Task: estimate the PBEsol result for GeSi3O8 (C2, #5) ((001)-plane biaxial strain: -1.6%).
Answer: a 7.001 Å, cell length b 6.996 Å, c-axis length 6.996 Å, calculated density 2.761 g/cc, average nearest-neighbour interatomic distance 1.634 Å and min. Ge–1NN distance 1.741 Å